We ran DFT (r2SCAN) on Cr2MnAg2S6 (C2/m, #12) and found that its electrons per atom (filled shells, Ag 4d) is 9.8, its band centre from the valence band top (filled shells, Ag 4d) is -3.69 eV, its electrons per atom (filled shells, Mn 3d) is 5.2, its band centre from the valence band top (filled shells, Mn 3d) is -3.57 eV, its electrons per atom (filled shells, Cr 3d) is 4.7 and its band centre from the valence band top (filled shells, Cr 3d) is -2.21 eV.
When Ta2ZnBa3O9 (P-3m1, #164) is calculated with DFT (r2SCAN), the theoretical least direct gap slope with log volume is -0.76 eV and the hydrostatic bulk modulus is 152 GPa.
When Sn5AlAu4 (C2/m, #12) is calculated with DFT (r2SCAN), the colour CIELAB (L*) is 87, the colour CIELAB (a*) is 0.00, the colour CIELAB (b*) is 1 and the colour CIELAB (C*) is 1.
When Hf4VBi2 (I4/mcm) is calculated with DFT (r2SCAN), the theoretical band gap is 0.0 eV.
When AlHfSc6 (P4/mmm, #123) is calculated with DFT (r2SCAN), the quadrupole coupling size (Al) is 3.81 MHz and the highest NQR line (Al) is 1.14 MHz.
When CoUGe (P63/mmc, #194) is calculated with DFT (r2SCAN), the mean interband ε2 from 800 to 2500 nm is 28.
When Al5PtCe (P4/mmm, #123) is calculated with DFT (r2SCAN), the states at the Fermi level per eV per atom of its element (Ce 5d) is 0.32, the states at the Fermi level per eV per atom of its element (Ce 4f) is 1.54, the states at the Fermi level per eV per atom of its element (Pt 5d) is 0.088 and the states at the Fermi level per eV per atom of its element (Al 3p) is 0.18.
When Ga2Mg3Ba2 (C2/m, #12) is calculated with DFT (r2SCAN), the resistivity times mean free path along worst axis is 41.3 ×10⁻¹⁶ Ω m² and the spin polarisation of current is 8 %.